Simulation summary

| formula | case | theory | remark | result |
|---|---|---|---|---|
| an extra Pt atom in amorphous MoN | relaxed from the largest voids, mean over sites | DFT-r2SCAN | this method missed its lab check; a learned potential made the glass; other atoms move most in some hops; single hops understate the barrier to diffusion | lowest barrier for a single hop 1.49 eV |
| amorphous TiN with one added Nb atom | optimized from starting points in the largest free-volume pockets, avg. over sites | PBEsol on r2SCAN geometries | the same calculation in r2SCAN missed its lab check; a learned potential made the glass; the glass settled further at some sites; some hops don't start from their lowest state; single hops understate the barrier to diffusion | lowest barrier for a single hop 2.22 eV; insertion energy at the transition state of the easiest hop, with respect to bulk Nb 2.31 eV |
| amorphous Zr41Si11N48 with one added Nb atom | optimized from starting points in the largest free-volume pockets, avg. over sites | DFT-r2SCAN | this method missed its lab check; a learned potential made the glass; some hops end in hardly any well; the glass settled further at some sites; single hops understate the barrier to diffusion | lowest barrier for a single hop 1.17 eV |
| amorphous TaC with one added Ga atom | optimized from starting points in the largest free-volume pockets, avg. over sites | DFT-r2SCAN | this method missed its lab check; a learned potential made the glass; the glass settled further at some sites; a lower path may be missing; other atoms move most in some hops; single hops understate the barrier to diffusion | lowest barrier for a single hop 1.90 eV |
| amorphous TiSi with one added Li atom | optimized from starting points in the largest free-volume pockets, avg. over sites | DFT-r2SCAN | this method missed its lab check; a learned potential made the glass; single hops understate the barrier to diffusion | lowest barrier for a single hop 1.18 eV; insertion energy at the transition state of the easiest hop, with respect to bulk Li 1.68 eV |
| amorphous ZrB2 with one added Pt atom | optimized from starting points in the largest free-volume pockets, avg. over sites | PBEsol on r2SCAN geometries | the same calculation in r2SCAN missed its lab check; a learned potential made the glass; single hops understate the barrier to diffusion | lowest barrier for a single hop 2.33 eV; insertion energy at the transition state of the easiest hop, with respect to bulk Pt 1.40 eV |
| an extra Re atom in amorphous TaB2 | relaxed from the largest voids, mean over sites | PBEsol on r2SCAN geometries | the same calculation in r2SCAN missed its lab check; a learned potential made the glass; the glass settled further at some sites; other atoms move most in some hops; single hops understate the barrier to diffusion | lowest barrier for a single hop 2.82 eV; insertion energy at the transition state of the easiest hop, with respect to bulk Re 2.84 eV |
| amorphous Ru50Zr50 with one added Si atom | optimized from starting points in the largest free-volume pockets, avg. over sites | PBEsol on r2SCAN geometries | the same calculation in r2SCAN missed its lab check; a learned potential made the glass; some hops don't start from their lowest state; single hops understate the barrier to diffusion | lowest barrier for a single hop 1.04 eV |